HSE12s gives the (100) facet of Sn<sub>5</sub>Se<sub>5</sub>S (#12) (slab thickness = 6.1 Å) (remark: doubtful: it includes the strain energy of another functional's geometry) a surface energy of 0.5 J/m². r²SCAN predicts that the (010) facet of V<sub>3</sub>Al (#65) (slab thickness = 4.2 Å) has a surface energy of 2.1 J/m².